Au2Mg4Zn [No. 166], neutral missing Au atom (VAu), 28-atom cell, from the pure elements | vdW-DF-cx (remark: doubtful: it includes the strain energy of another functional's geometry) | defect formation energy: 2.1 eV
Cr7FeMn3Si5 [No. 160] | GGA-PBEsol (remark: doubtful) | D(E) averaged from about 0.4 eV below to about 0.4 eV above EF: 1.034 states/eV per atom | spin polarization around the Fermi energy: -34.13 % | Γ-point frequency of the computational cell's topmost phonon branch: 403.1 1/cm | maximum local spin moment: 1.947 μB
mu-Fe7Ta6 | optPBE-vdW | net spin moment: 0.7 μB/atom
As4CaLi2Zr [No. 99] | rev-vdW-DF2 | D(E) averaged from about 0.4 eV below to about 0.4 eV above EF: 0.274 states/eV per atom
La6Ga2NO [Fm-3m] | HSE | D(E) averaged from about 0.4 eV below to about 0.4 eV above EF: 0.399 states/eV per atom
Ba2Ru3O10 [C2/m] | GGA-PBEsol | D(E) averaged from about 0.4 eV below to about 0.4 eV above EF: 0.580 states/eV per atom
lanthanum fluoride [No. 165], substitutional Cl on the F site (ClF) (next to 6 F and 3 La), 1 in 54 | HSE | calculated widest DOS gap near the Fermi level EF: 8.607 eV | calculated E_gap (HOMO-LUMO): 8.607 eV; vs expt.: undoped LaF3 (P-3c1): band gap = 10.0 eV (approximate)
Mo2TaW5 [No. 55], neutral W on the Mo site (WMo), 32-atom cell | r²SCAN+SOC | D(E) averaged from about 0.4 eV below to about 0.4 eV above EF: 0.393 states/eV per atom
BrCl5K2Ti [No. 107] | HSE | calculated energy gap: 3.1 eV
MgO6Ti3 [No. 148], (11-20) slab, 5.2 Å film | GGA-PBEsol (remark: doubtful: the gap is so narrow that the bands may be crossed or inverted) | calculated Eg^dir: 0.131 eV
GdPdBi, (110) film, about 12 Å thick, with La for the outermost Gd | GGA-PBEsol | D(E) averaged from about 0.2 eV below to about 0.2 eV above EF: 0.162 states/eV per atom | spin polarization around the Fermi energy: 3.19 % | maximum local spin moment: 6.945 μB
Ga2Sc5Te [No. 69], neutral missing Ga atom (VGa), 32-atom cell | r²SCAN+SOC | D(E) averaged from about 0.4 eV below to about 0.4 eV above EF: 1.075 states/eV per atom
ordered Sn0.2Ge0.8Te [No. 8], (010) slab, 8.4 Å film | rVV10 | conduction band minimum below the vacuum level: 4.2 eV
Sr8Ca [I4/mmm], (100) surface, 12.4 Å film | HSE (remark: doubtful) | D(E) averaged from about 0.2 eV below to about 0.2 eV above EF: 1.209 states/eV per atom
alpha-tin [No. 227], substitutional Se (SeSn), 1 in 32 | TM (remark: doubtful: the average over energy may be far from the value at the Fermi level itself, and can even change the other way) | D(E) averaged from about 0.4 eV below to about 0.4 eV above EF: 0.203 states/eV per atom
AgC2K [No. 123] | DD-r²SCANH | calculated widest DOS gap near the Fermi level EF: 4.477 eV | calculated E_gap (HOMO-LUMO): 4.477 eV